Calculated properties

## AgAuCl4 (C2/c)
optB86b-vdW results
volumetric mass density: 4.98 g/cc
energy relative to the most stable decomposition products: 13 meV/atom

## PdTlPS4 (I4/mcm, No. 140)
r²SCAN+rVV10 results
lowest optic-mode frequency ω_opt,min: -15 cm^-1
highest zone-centre vibrational frequency including the LO shift: 586 cm^-1